DFT results

| compound | space group | method | remark | result |
|---|---|---|---|---|
| ordered InSn₀.₅Ge₀.₅Te₃ | P31m, #157 | BEEF-vdW | doubtful: the gap is so narrow that the bands may be inverted | directional harmonic mean hole mass ⟨1/m_h*⟩⁻¹ 0.281 m_e |
| ordered Rb₀.₅K₀.₅MgSb | P4mm, #99 | PBEsol | doubtful | directional harmonic mean hole mass ⟨1/m_h*⟩⁻¹ 0.492 m_e |
| α-KHF₂ | I4/mcm, #140 | PBEsol | doubtful | directional harmonic mean hole mass ⟨1/m_h*⟩⁻¹ 4.610 m_e |
| B₂S₃ | Cmc2₁, #36 | PBEsol | - | directional harmonic mean hole mass ⟨1/m_h*⟩⁻¹ 0.447 m_e; arithmetic mean of the Voigt and Reuss shear moduli 69.89 GPa; modulus of elasticity (Hill average) 161.2 GPa; Poisson's ratio (Voigt–Reuss–Hill average) 0.153; polycrystalline longitudinal elastic wave velocity v_l 7.788 km/s |
| Sr₂PbO₄ | P2₁/m, #11 | HSE06 | doubtful | directional harmonic mean hole mass ⟨1/m_h*⟩⁻¹ 3.207 m_e |
| BaMgNF | P4/nmm | WC | doubtful | directional harmonic mean hole mass ⟨1/m_h*⟩⁻¹ 1.723 m_e |
| CoIr₃Sb₄S₄ | R3, #146 | r2SCAN+rVV10 | - | directional harmonic mean hole mass ⟨1/m_h*⟩⁻¹ 0.484 m_e |
| AgAlSnTeS₃ | P1, #1 | r²SCAN | - | directional harmonic mean hole mass ⟨1/m_h*⟩⁻¹ 1.117 m_e; ω_max(Γ) of the simulation cell 438.7 cm⁻¹; ΔH_mix relative to AgAlSnTe₄ (I4̄) and AgAlSnS₄ (I4̄) 14.05 meV/atom |
| Fr2ZnTe2 | Ibam | r²SCAN | - | directional harmonic mean hole mass ⟨1/m_h*⟩⁻¹ 1.148 m_e |
| Ga₃SeS₂ | P1̄, #2 | r2SCAN+D3(BJ) | - | directional harmonic mean hole mass ⟨1/m_h*⟩⁻¹ 0.414 m_e; ω_max(Γ) of the simulation cell 351.4 cm⁻¹; ΔH_mix relative to GaS (R3̄m) and GaSe (R3̄m) 2.698 meV/atom |
| Rb₂SCl₄I₂ | I4/mmm, #139 | r2SCAN+D4 | - | directional harmonic mean hole mass ⟨1/m_h*⟩⁻¹ 0.233 m_e |
| CaGa₂Se₄ | P4̄2m, #111 | r²SCAN | doubtful | directional harmonic mean hole mass ⟨1/m_h*⟩⁻¹ 1.122 m_e |
| half-Heusler TaIrGe | - | rev-vdW-DF2 | - | directional harmonic mean hole mass ⟨1/m_h*⟩⁻¹ 0.656 m_e |
| HfVSi2O7 | C2 | HISS | doubtful | directional harmonic mean hole mass ⟨1/m_h*⟩⁻¹ 6.471 m_e |
| ordered Zr₀.₅Ti₀.₅PtSi | P4̄m2, #115 | r²SCAN | - | directional harmonic mean hole mass ⟨1/m_h*⟩⁻¹ 0.571 m_e |
| CaZnSi₂N₄ | I4̄, #82 | WC | doubtful | directional harmonic mean hole mass ⟨1/m_h*⟩⁻¹ 3.056 m_e |